crystal, system, theory, remark, trap charge state in equilibrium with E_F at E_v of 4H-SiC [e], defect charge state with the Fermi level at the conduction band edge of 4H-SiC [e]
C vacancy near the interface of SiO2 on 4H-SiC(11-20), "3.8 Å past interface 1 into 4H-SiC, position bonded to 4 silicon atoms", TASK, one site in one model; shallow levels aren't counted, 2, -2